Computed values

1. SiF2N(CH3)2 bound to the silicon-terminated (10-11) face of hexagonal-phase MoSi2: rev-vdW-DF2 closest N(ads)–Si(surf) contact 2.01 angstrom, closest Si(ads)–Mo(surf) contact 2.48 angstrom, shortest Si(adsorbate)–Si(surface) bond length 2.75 angstrom, d(C–N) in the adsorbate 1.49 angstrom, d(N–Si) in the adsorbate 1.92 angstrom, longest Si–F bond in the adsorbed species 1.63 angstrom
2. Hf(NEtMe)4 adsorbed on bare NiSi(010), in the setting Pnma, whose b is the shortest axis, undissociated, 0.44 molecules/nm²: vdW-DF2 (remark: the thin slab distorts; the surface is metastable, as it has a lower form) shortest bond length between an N atom of the adsorbate and an Si atom of the surface 2.08 angstrom
3. NH adsorbed on the clean Si-Co-Si-terminated CoSi2(111) surface, undissociated, 0.91 molecules/nm²: RPBE (remark: a bond of the surface opens) shortest bond length between an N atom of the adsorbate and an Si atom of the surface 1.97 angstrom